DFT results

When polar orthorhombic (Pca21) Hf0.5Zr0.5O2 with Sc on 6.25% of the cation sites and compensating vacancies on 1.56% of the O sites ((001)-oriented film at 0% epitaxial strain, biaxial, one Hf15Zr15Sc2O63 special quasirandom structure, uniform switching through the t-phase) is calculated with r²SCAN+rVV10, the average anion displacement relative to the cations is 0.543 Å and the anion effective charge Z_eff averaged over its displacement is -1.96 e. When polar orthorhombic (Pca21) Hf0.5Zr0.5O2 with Gd on 6.25% of the cation sites and compensating vacancies on 1.56% of the O sites ((111) film with εxx = εyy = -2% in the film plane, one Hf15Zr15Gd2O63 SQS supercell, homogeneous reversal, former spacer layers carrying the polarization afterwards and former polar layers acting as spacers) is calculated with r²SCAN+rVV10, the average anion displacement relative to the cations is 0.566 Å and the anion effective charge Z_eff averaged over its displacement is -1.97 e. When polar orthorhombic (Pca21) Hf0.5Zr0.5O2 with La on 6.25% of the cation sites and compensating vacancies on 1.56% of the O sites ((111) film at +2% biaxial strain, one quasi-random Hf15Zr15La2O63 cell, uniform polarization reversal through the tetragonal structure) is calculated with r²SCAN+rVV10 (remark: the tetragonal structure is distorted), the average anion displacement relative to the cations is 0.477 Å and the anion effective charge Z_eff averaged over its displacement is -1.94 e. We ran r²SCAN+rVV10 on w-GaN:Lu with Lu at 16.7% of cation sites ((0001)-oriented film at 0% epitaxial strain, biaxial, one Ga40Lu8N48 special quasirandom structure, uniform switching through the hexagonal layered (h-BN-type) phase) and found that its average anion displacement relative to the cations is 1.243 Å and its anion effective charge Z_eff averaged over its displacement is -2.99 e. We ran r²SCAN+rVV10 on polar orthorhombic (Pca21) ZrO2 with Y on 12.5% of the cation sites and Nb on 12.5% of the cation sites (stress-free, one quasi-random Zr24Y4Nb4O64 cell, uniform polarization reversal with the polar and spacer layers swapping roles) and found that its average anion displacement relative to the cations is 0.562 Å and its anion effective charge Z_eff averaged over its displacement is -1.97 e. When HfO2 (Pca2₁) doped with Si at 6.25% of the cation sublattice (film orientation (001), biaxial strain -3%, one Hf30Si2O64 SQS, switching path: uniform, via Pbcm, oxygen through the cation planes) is calculated with r²SCAN+rVV10, the average anion displacement relative to the cations is 0.728 Å and the anion effective charge Z_eff averaged over its displacement is -1.99 e. When Hf0.5Zr0.5O2 (Pca2₁) doped with Ce at 6.25% of the cation sublattice (film orientation (111), biaxial strain -3%, one Hf15Zr15Ce2O64 SQS, switching path: uniform, via Pbcm, oxygen through the cation planes) is calculated with r²SCAN+rVV10, the average anion displacement relative to the cations is 0.662 Å and the anion effective charge Z_eff averaged over its displacement is -2.03 e. We ran r²SCAN+rVV10 on polar orthorhombic (Pca21) Hf0.5Zr0.5O2 with Ca on 3.12% of the cation sites and compensating vacancies on 1.56% of the O sites ((001) film with εxx = εyy = -2% in the film plane, one Zr16Hf15CaO63 SQS supercell, homogeneous reversal, former spacer layers carrying the polarization afterwards and former polar layers acting as spacers) and found that its average anion displacement relative to the cations is 0.563 Å and its anion effective charge Z_eff averaged over its displacement is -2.04 e. When cation–anion codoped Pca2₁ Hf0.5Zr0.5O2 (Al on 12.5% of cation sites, F on 6.25% of anion sites) (zero stress, single Hf14Zr14Al4O60F4 SQS, homogeneous polarization switching via Pbcm, O ions crossing the cation planes) is calculated with r²SCAN+rVV10 (remark: a more distorted form of the stress-free polar phase is lower), the average anion displacement relative to the cations is 0.877 Å and the anion effective charge Z_eff averaged over its displacement is -1.91 e. When wurtzite GaN with Ca on 16.7% of the cation sites and Ti on 16.7% of the cation sites (stress-free, one quasi-random Ga32Ca8Ti8N48 cell, uniform polarization reversal through the layered hexagonal structure) is calculated with r²SCAN+rVV10, the average anion displacement relative to the cations is 1.225 Å and the anion effective charge Z_eff averaged over its displacement is -3.04 e. We ran r²SCAN+rVV10 on Hf0.5Zr0.5O2 (Pca2₁) doped with Ge at 6.25% of the cation sublattice (σ = 0, one Hf15Zr15Ge2O64 SQS supercell, coherent polarization reversal with polar/spacer layer exchange) and found that its average anion displacement relative to the cations is 0.478 Å and its anion effective charge Z_eff averaged over its displacement is -1.93 e. When P-doped wurtzite Al0.67Sc0.33N (8.33% anion substitution) (unstressed, one Al32Sc16P4N44 SQS, uniform polarity inversion across the flat-layer hexagonal state) is calculated with r²SCAN+rVV10, the average anion displacement relative to the cations is 1.066 Å and the anion effective charge Z_eff averaged over its displacement is -2.98 e. When wurtzite Al0.75Sc0.25N with La on 12.5% of the cation sites (stress-free, one quasi-random Al30Sc12La6N48 cell, uniform polarization reversal through the layered hexagonal structure) is calculated with r²SCAN+rVV10, the average anion displacement relative to the cations is 1.100 Å and the anion effective charge Z_eff averaged over its displacement is -2.99 e. We ran r²SCAN+rVV10 on polar orthorhombic (Pca21) Hf0.5Zr0.5O2 with Nb on 12.5% of the cation sites and N on 6.25% of the anion sites (stress-free, one quasi-random Hf14Zr14Nb4O60N4 cell, uniform polarization reversal with the polar and spacer layers swapping roles) and found that its average anion displacement relative to the cations is 0.577 Å and its anion effective charge Z_eff averaged over its displacement is -2.03 e. We ran r²SCAN+rVV10 on polar orthorhombic (Pca21) HfO2 with Lu on 6.25% of the cation sites and compensating vacancies on 1.56% of the O sites (zero stress, single Hf30Lu2O63 SQS, homogeneous polarization switching via Pbcm, O ions crossing the cation planes) and found that its average anion displacement relative to the cations is 0.701 Å and its anion effective charge Z_eff averaged over its displacement is -2.03 e. When Hf0.5Zr0.5O2 (Pca2₁) doped with Ge at 6.25% of the cation sublattice (film orientation (001), biaxial strain -1%, one Hf15Zr15Ge2O64 SQS, switching path: uniform, via Pbcm, oxygen through the cation planes) is calculated with r²SCAN+rVV10, the average anion displacement relative to the cations is 0.768 Å and the anion effective charge Z_eff averaged over its displacement is -2.02 e. We ran r²SCAN+rVV10 on polar orthorhombic (Pca21) HfO2 ((011) film at -1% biaxial strain, uniform polarization reversal through the tetragonal structure) and found that its average anion displacement relative to the cations is 0.584 Å and its anion effective charge Z_eff averaged over its displacement is -1.96 e. When Al–Ce co-doped polar o-phase HfO2 (Pca2_1) with Al on 6.25% and Ce on 3.12% of cation sites, compensated by vacancies on 1.56% of O sites (σ = 0, one Hf29Al2CeO63 SQS supercell, coherent polarization reversal with polar/spacer layer exchange) is calculated with r²SCAN+rVV10, the average anion displacement relative to the cations is 0.502 Å and the anion effective charge Z_eff averaged over its displacement is -1.94 e. We ran r²SCAN+rVV10 on polar orthorhombic (Pca21) ZrO2 with Ca on 3.12% of the cation sites and compensating vacancies on 1.56% of the O sites ((001)-oriented film at +2% epitaxial strain, biaxial, one Zr31CaO63 special quasirandom structure, uniform switching through the t-phase) (remark: the tetragonal structure is no minimum here, so the path may pass by others) and found that its average anion displacement relative to the cations is 0.486 Å and its anion effective charge Z_eff averaged over its displacement is -1.89 e. When polar orthorhombic (Pca21) ZrO2 ((111) film at -3% in-plane biaxial strain, single-domain switching via the tetragonal structure) is calculated with r²SCAN+rVV10 (remark: the tetragonal structure is distorted), the average anion displacement relative to the cations is 0.620 Å and the anion effective charge Z_eff averaged over its displacement is -1.98 e. When polar orthorhombic (Pca21) Hf0.5Zr0.5O2 with Y on 6.25% of the cation sites and compensating vacancies on 1.56% of the O sites ((111) film with εxx = εyy = -1% in the film plane, one Hf15Zr15Y2O63 SQS supercell, homogeneous reversal, former spacer layers carrying the polarization afterwards and former polar layers acting as spacers) is calculated with r²SCAN+rVV10, the average anion displacement relative to the cations is 0.552 Å and the anion effective charge Z_eff averaged over its displacement is -1.96 e. We ran r²SCAN+rVV10 on polar orthorhombic (Pca21) Hf0.5Zr0.5O2 with Ce on 25% of the cation sites (stress-free, one quasi-random Hf12Zr12Ce8O64 cell, uniform polarization reversal through the tetragonal structure) and found that its average anion displacement relative to the cations is 0.454 Å and its anion effective charge Z_eff averaged over its displacement is -1.94 e. We ran r²SCAN+rVV10 on polar orthorhombic (space group No. 29) ZrO2 with Ge on 6.25% of cation sites and uncompensated V_O on 3.12% of the O sublattice (zero stress, single Zr30Ge2O62 SQS, homogeneous polarization switching via Pbcm, O ions crossing the cation planes) and found that its average anion displacement relative to the cations is 0.764 Å and its anion effective charge Z_eff averaged over its displacement is -2.06 e. We ran r²SCAN+rVV10 on V-doped polar orthorhombic (Pca2_1) HfO2 with V on 12.5% of the cation sites and compensating vacancies on 3.12% of the cation sites (σ = 0, one Hf27V4O64 SQS supercell, coherent polarization reversal with polar/spacer layer exchange) and found that its average anion displacement relative to the cations is 0.484 Å and its anion effective charge Z_eff averaged over its displacement is -1.91 e.